Compound; Space group; Functional; Result
CsKTl2Cl8; #82; r2SCAN+SOC; "valence spin splitting 4 meV; conduction spin splitting 0.00 meV"
CuH10C10P2O2I; #5; r2SCAN+SOC; "valence spin splitting 5 meV; valence spin splitting coefficient α 0.19 eV Å; conduction spin splitting 3 meV"
RbPbCuS2; #13; r2SCAN+SOC; "valence spin splitting 0.00 meV; valence spin splitting coefficient α 0.00 eV Å; conduction spin splitting 0.00 meV; conduction spin splitting coefficient α 0.00 eV Å"
Pb2GeBr6; P-31m; r2SCAN+SOC; "valence spin splitting 0.00 meV; valence spin splitting coefficient α 0.00 eV Å; conduction spin splitting 0.00 meV; conduction spin splitting coefficient α 0.00 eV Å"
Cs3InS3; C2/m; r2SCAN+SOC; "valence spin splitting 0.00 meV; valence spin splitting coefficient α 0.00 eV Å; conduction spin splitting 0.00 meV; conduction spin splitting coefficient α 0.00 eV Å"
Ba3GeO; #74; r2SCAN+SOC; "valence spin splitting 0.00 meV; valence spin splitting coefficient α 0.00 eV Å; conduction spin splitting 0.00 meV; conduction spin splitting coefficient α 0.00 eV Å"
C4H16CaCl2N8O4; #14; r2SCAN+SOC; "valence spin splitting 0.00 meV; valence spin splitting coefficient α 0.00 eV Å; conduction spin splitting 0.00 meV; conduction spin splitting coefficient α 0.00 eV Å"
Sr2Zn3F10; #12; r2SCAN+SOC; "valence spin splitting 0.00 meV; valence spin splitting coefficient α 0.00 eV Å; conduction spin splitting 0.00 meV; conduction spin splitting coefficient α 0.00 eV Å"